Simulation summary

MnFe7 in Fm-3m (keeping the MnNi7 lattice) was studied in HSE (remark: without LO-TO splitting), where its ω_max(Γ) equals 398 cm^-1.
Within HSE06+D3(BJ), TaMoS3Te in P3m1 (+1% biaxial strain in the (0001) plane) is found to have a calculated band gap of 0.00 eV.